Compound & Symmetry & Functional & Formation enthalpy [eV per atom] \\
\hline
mercury tin arsenide HgSnAs2 & I-42d & PET-OMAD-S (machine-learned potential) & 0.00 \\